First-principles data

an O vacancy in amorphous InGaZnO4 (cooled at 3 K/ps), 168-atom sample no. 3 by DD-PBE0 + transition-state theory with r2SCAN prefactors (remark: a learned potential made the glass; not checked against measurements) → log10 of the defect's diffusivity in cm²/s (charge +2, at 100 °C) -19.5, log10 of the defect's diffusivity in cm²/s (charge +2, at 200 °C) -15.5, log10 of the defect's diffusivity in cm²/s (charge +2, at 300 °C) -13.0, log10 of the defect's diffusivity in cm²/s (charge +2, at 400 °C) -11.3
H_i defect in amorphous In-Ga-Zn oxide, cation ratio In:Ga:Zn = 1:2:1, independent structural model 8 with 171 atoms by r2SCAN + transition-state theory (remark: a learned potential made the glass; the activation energy is too high, to judge by measurements) → log10 of the defect's diffusivity in cm²/s (charge +1, at 100 °C) -22.4, log10 of the defect's diffusivity in cm²/s (charge +1, at 200 °C) -17.9, log10 of the defect's diffusivity in cm²/s (charge +1, at 300 °C) -14.9, log10 of the defect's diffusivity in cm²/s (charge +1, at 400 °C) -12.8
interstitial H in amorphous In-Ga-Zn oxide (In:Ga:Zn = 1:3:6), 154-atom sample no. 5 by DD-PBE0 + transition-state theory with r2SCAN prefactors (remark: a learned potential made the glass; the activation energy is too high, to judge by measurements; the highest saddle's energy is only estimated) → log10 of the defect's diffusivity in cm²/s (charge +1, at 100 °C) -18.3, log10 of the defect's diffusivity in cm²/s (charge +1, at 200 °C) -14.9, log10 of the defect's diffusivity in cm²/s (charge +1, at 300 °C) -12.6, log10 of the defect's diffusivity in cm²/s (charge +1, at 400 °C) -11.0
oxygen vacancy in amorphous indium–gallium oxide (In:Ga atomic ratio 1:5), averaged over samples by HSE06 + transition-state theory with r2SCAN prefactors (remark: a learned potential made the glass; not checked against measurements) → log10 of the defect's diffusivity in cm²/s (charge +2, at 100 °C) -22.3, log10 of the defect's diffusivity in cm²/s (charge +2, at 200 °C) -17.9, log10 of the defect's diffusivity in cm²/s (charge +2, at 300 °C) -15.1, log10 of the defect's diffusivity in cm²/s (charge +2, at 400 °C) -13.1